First-principles data

r2SCAN meta-GGA predicts that the (0 0 1) facet of AuAg₃ (No. 63) (4.7 Å film) has a surface energy per unit area of 0.86 J/m^2.
DFT (PBEsol) predicts that the (1 0 1) facet of MoPt₃Cu₂ (No. 123) (8.0 Å film) has a surface energy per unit area of 2.41 J/m^2.
rMS-RPBEl predicts that the (1 1 0) facet of V₂AuS₄ (No. 44) (6.1 Å film) (remark: doubtful: it includes the strain energy of another functional's geometry) has a surface energy per unit area of 0.79 J/m^2.
HISS predicts that the (100) surface of SrCa2Cu9 (C2/m) (12.6 Å film) (remark: doubtful: it includes the strain energy of another functional's geometry) has a surface energy per unit area of 0.79 J/m^2.